Calculated properties

Formula  Functional  298 K reaction enthalpy [eV]
reaction Mo((CH3)3CN)2Cl2(g) + 1/3 O3(g) → Mo(s) + 2 CH3C(CH3)NH(g) + 1/2 C2H4(g) + CO(g) + 2 HCl(g)  CCSD(T) with measured sublimation enthalpies  0.34